Calculated properties

We ran optB88-vdW on the MnFeNi₂(110) surface [Pmmm, orthorhombic] (slab thickness = 6.3 Å) and found that its net magnetic moment is 2.0 μB/atom. We ran r2SCAN on the (111) surface of MoCo3 [Pm-3m] (8.2 Å film) (remark: doubtful) and found that its net magnetic moment is 0.5 μB/atom. When YCrO4 [I41/a] is calculated with PBEsol, the net magnetic moment is 0.2 μB/atom. We ran PBE on a (100) film of Pt2Pd3 (about 8 Å thick ({211} on the underlying cubic axes), with Ru for the outermost Pd) and found that its net magnetic moment is 0.4 μB/atom. When CaMn₂Ge₂ [I4/mmm, tetragonal] is calculated with LDA, the net magnetic moment is 0.9 μB/atom. We ran PBEsol on TiNbO₄ [I-4m2, tetragonal] and found that its net magnetic moment is 0.1 μB/atom. When CsCl-type NiMn is calculated with LAK, the net magnetic moment is 2.4 μB/atom. We ran PBE+D3(BJ) on VSe₂ [P-3m1, trigonal] and found that its net magnetic moment is 0.2 μB/atom. We ran rev-vdW-DF2 on Mn₂PAsS₆ [Cm, monoclinic] and found that its net magnetic moment is 0.8 μB/atom. We ran WC on Bi₂ScFeO₆ [R3, rhombohedral] and found that its net magnetic moment is 0.5 μB/atom. When cubic perovskite KNiF₃ is calculated with optB86b-vdW+U, the net magnetic moment is 0.4 μB/atom. When TaNbTiVO₈ [Cm, monoclinic] is calculated with r2SCAN, the net magnetic moment is 0.2 μB/atom.